First-principles data

Crystal & Symmetry & System & Functional & Remark & ⁹¹Zr anisotropic hyperfine coupling constant b (A∥ = a + 2b) [MHz] \\
\hline
monoclinic ZrO2 & P21/c & Nb on Zr's site next to a vacancy of O, charge -2, spin 1/2, on the O site with 4 Zr at a mean 2.21 Å, about C1 symmetry, nucleus: Zr with 6 O at 2.11 to 2.24 Å, 3.12 Å from the atom with the most spin & r2SCAN on HSE06 geometries & hardly checked against measurements for such a metal; the isotropic part lacks core polarization; in a test radical the isotropic part was over 25% off the all-electron value & 3.46 \\